We ran r2SCAN meta-GGA on LaFe<sub>3</sub>Al<sub>9</sub> (C2/m) and found that its elastic constant C<sub>46</sub> is -6.5 GPa.